Relaxed structures from a DFT study of one impact of a neutral 50 eV Ar atom on initially bare Si(100), with buckled dimers (p(2×2)), after adding 10.2 Cl per nm²; incident along the normal, aimed at a point 0.1 Å from the middle of the widest gap between the top atoms, on a line that passes 0.29 Å from Cl 1.1 Å below the top and 0.60 Å from Si 3.0 Å below the top

They can include metastable forms, forms that only their symmetry keeps from distorting, and reference structures, such as a clean host or a free molecule. Many lattices were held, and may come from another functional. Learned potentials proposed many of the starting structures, and made any amorphous part.

A slab after an impact (24 Cl, 32 H and 144 Si atoms, net moment 2 μB), relaxed in r2SCAN with the first 64 atoms held:
200
Lattice="10.8715 10.8715 0 -10.8715 10.8715 0 0 0 29.7" pbc="T T F"
H -1.903 3.509 2
H 3.515 3.532 2.007
H -0.791 4.621 2
H 4.622 4.638 2.007
H -4.622 6.233 2.007
H 0.791 6.251 2
H -3.515 7.339 2.007
H 1.903 7.362 2
H -7.338 8.945 2
H 3.533 8.945 2
H -1.92 8.968 2.007
H 8.951 8.968 2.007
H -6.227 10.056 2
H -0.814 10.074 2.007
H 4.644 10.056 2
H 10.057 10.074 2.007
H -10.057 11.669 2.007
H -4.644 11.687 2
H 0.814 11.669 2.007
H 6.227 11.687 2
H -8.951 12.775 2.007
H -3.533 12.798 2
H 1.92 12.775 2.007
H 7.338 12.798 2
H -1.903 14.381 2
H 3.515 14.404 2.007
H -0.791 15.492 2
H 4.621 15.51 2.007
H -4.622 17.105 2.007
H 0.791 17.123 2
H -3.515 18.211 2.007
H 1.903 18.234 2
Si 0 0 2.928
Si -2.718 2.718 2.928
Si 2.718 2.718 2.928
Si -5.436 5.436 2.928
Si 0 5.436 2.928
Si 5.436 5.436 2.928
Si -8.154 8.154 2.928
Si -2.718 8.154 2.928
Si 2.718 8.154 2.928
Si 8.154 8.154 2.928
Si -5.436 10.872 2.928
Si 0 10.872 2.928
Si 5.436 10.872 2.928
Si -2.718 13.589 2.928
Si 2.718 13.589 2.928
Si 0 16.307 2.928
Si -1.359 1.359 4.287
Si -4.077 4.077 4.287
Si 1.359 4.077 4.287
Si -6.795 6.795 4.287
Si -1.359 6.795 4.287
Si 4.077 6.795 4.287
Si -9.513 9.513 4.287
Si -4.077 9.513 4.287
Si 1.359 9.513 4.287
Si 6.795 9.513 4.287
Si -6.795 12.231 4.287
Si -1.359 12.231 4.287
Si 4.077 12.231 4.287
Si -4.077 14.948 4.287
Si 1.359 14.948 4.287
Si -1.359 17.666 4.287
Si 2.718 5.435 5.646
Si 0.009 8.165 5.608
Si 5.43 8.163 5.639
Si -8.182 10.906 5.627
Si -2.72 10.883 5.628
Si 2.702 10.89 5.622
Si -5.433 13.585 5.634
Si -0.012 13.61 5.634
Si 5.4 13.554 5.63
Si -2.722 16.31 5.629
Si -0.036 19.034 5.591
Si -0.004 2.772 5.711
Si -2.769 5.511 5.675
Si -5.44 8.156 5.696
Si 8.147 10.819 5.685
Si 2.793 16.277 5.744
Si 8.337 13.328 6.053
Si -1.256 9.607 6.932
Si 1.291 17.684 6.924
Si 1.342 1.367 7.015
Si 1.371 6.855 6.973
Si 4.057 9.544 6.967
Si -6.796 9.581 6.979
Si -4.096 12.213 6.992
Si 1.339 12.238 6.967
Si -6.804 14.918 6.986
Si -1.355 14.98 6.993
Si -4.104 17.636 6.974
Si -1.364 20.341 7.013
Si -1.373 4.271 7.107
Si -4.01 6.898 7.142
Si 6.59 12.106 7.066
Si 4.156 14.763 7.187
Si 2.474 19.254 8.164
Si 5.403 5.416 8.335
Si 8.11 8.108 8.334
Si 2.707 8.241 8.321
Si -2.552 8.292 8.278
Si 10.763 10.946 8.318
Si -2.723 13.589 8.29
Si 0.077 5.595 8.434
Si -5.461 10.894 8.41
Si 0.037 10.918 8.351
Si 2.665 13.467 8.412
Si -8.133 13.558 8.37
Si 7.931 13.711 8.404
Si -0.021 16.362 8.373
Si 5.279 10.79 8.523
Si 5.835 14.786 8.995
Cl 3.439 17.762 9.314
Si -4.481 6.088 9.358
Si 1.382 4.088 9.647
Si 4.028 6.84 9.615
Si -3.988 9.53 9.633
Si 9.374 12.287 9.649
Si 6.753 9.423 9.71
Si -9.583 9.669 9.713
Si 1.448 9.651 9.744
Si -1.369 12.258 9.653
Si -4.097 14.888 9.652
Si 1.335 14.931 9.662
Si -1.251 7.023 9.764
Si -6.827 12.213 9.845
Si -1.405 17.699 9.755
Si 3.942 12.17 9.94
Si -0.01 2.723 10.9
Si -2.683 5.573 10.854
Si -5.152 7.995 10.948
Si 2.716 5.474 10.973
Si 8.091 10.821 10.974
Si -2.728 10.902 10.98
Si -0.041 13.615 11.004
Si -2.793 16.255 11.025
Si -0.016 19.132 11.02
Si 5.373 8.094 11.067
Si 0.13 8.331 11.077
Si -5.415 13.593 11.145
Si 5.371 13.641 11.064
Si -8.215 10.869 11.239
Si 2.65 10.863 11.404
Si 2.454 15.974 11.399
Si -1.54 3.95 12.145
Si 4.537 4.607 12.242
Si 4.65 15.603 12.193
Si -4.611 17.107 12.19
Si -4.366 6.277 12.253
Si -6.814 9.118 12.27
Si -1.196 9.779 12.334
Si 9.685 9.801 12.341
Si 6.766 12.164 12.339
Si 1.257 6.743 12.353
Si -4.098 12.11 12.436
Si -1.493 14.866 12.364
Si 1.15 17.636 12.406
Si 1.232 1.558 12.492
Si 4.025 9.238 12.608
Si 1.348 12.569 12.61
Si -0.003 5.106 13.456
Si 8.624 13.021 13.523
Cl -2.13 19.218 13.504
Cl -2.113 8.472 13.631
Si -5.54 10.63 13.617
Si 5.376 10.816 13.739
Si -0.486 11.562 13.707
Si -2.346 13.095 13.66
Si 0.012 16.038 13.677
Si 2.937 18.347 13.696
Si -0.439 0.566 13.849
Si 2.904 7.421 13.843
Si 1.673 3.508 13.98
Si 1.792 14.543 14.036
Cl -4.28 17.224 14.235
Si 3.534 5.045 14.307
Cl -4.017 6.141 14.29
Si 3.664 16.049 14.283
Cl -6.945 11.899 14.461
Cl 4.052 12.103 14.669
Cl -0.619 5.85 15.278
Cl -4.656 9.772 15.25
Cl 6.493 10.043 15.268
Cl -8.472 8.553 15.38
Cl 8.011 13.725 15.375
Cl -0.722 16.702 15.484
Cl 2.291 8.347 15.581
Cl -0.304 10.802 15.607
Cl -2.889 13.649 15.564
Cl 1.19 2.747 15.854
Cl 1.438 13.718 15.933
Si 4.125 4.938 16.616
Si 4.22 16.118 16.608
Cl -5.369 6.725 17.188
Cl -6.13 13.959 17.201
Cl 5.521 6.288 17.25
Cl 4.977 14.347 17.266
Cl 2.423 5.407 17.645
Cl 2.481 16.511 17.604
